Calculated properties

Calculations on CH$_3$CH* → CH$_3$* + CH* on the Al/Cu-terminated η2-CuAl(001) surface, indexed with b < c < a with rev-vdW-DF2 yield a d(C–C) at the saddle point for the bond being cleaved of 2.12 angstrom, a ν‡ (magnitude of the imaginary frequency, fixed slab) of 469 1/cm, a q$_{Bader}$(ads) at the TS of -1.50 e and a zero-point vibrational energy correction to the forward reaction barrier of -0.08 eV.
With rev-vdW-DF2, we obtain for the surface reaction CCCC_ads → CCC_ads + C$_{ads}$ at the Al/Ru-terminated (110) surface of RuAl a d(C–C) at the saddle point for the bond being cleaved of 1.96 angstrom, a ν‡ (magnitude of the imaginary frequency, fixed slab) of 458 1/cm, a q$_{Bader}$(ads) at the TS of -2.03 e and a zero-point vibrational energy correction to the forward reaction barrier of -0.07 eV.